ωB97X-D3(BJ) run on gaseous SiH2FCl⁻, doublet, anion of: chlorofluorosilane (remark: the ion is at best metastable) finished: Hirshfeld charge on Si = 0.04 e, Hirshfeld charge q(H) per atom = -0.12 e, Hirshfeld charge on F = -0.32 e, Hirshfeld charge on Cl = -0.47 e, net Hirshfeld spin population at the Si site = 0.69, Hirshfeld ρ_s per H atom = 0.03